DFT results

r2SCAN meta-GGA predicts that an O atom (bonded to 1 In, 2 Ga and 1 Zn at 1.91 to 2.39 Å) in low-density a-InGaZnO4 model with ρ = 5.53 g·cm⁻³ (defect-free, quenched sample 5) (remark: such values missed their lab check; a learned potential made the glass) has a quadrupole coupling C_Q of ¹⁷O of -2.13 MHz and a field-gradient asymmetry η of 0.77.